Calculations on SrU2O6 (space group P3_112, No. 151) with r2SCAN meta-GGA (remark: the magnetic order is undecided) yield a net magnetic moment μ of 0.22 μB/atom.